Simulation summary

When Ti3IrRh2 (P4/mmm) is calculated with MACE-MPA-0 (machine-learned potential), the cell volume per atom is 14.9 Å3/atom.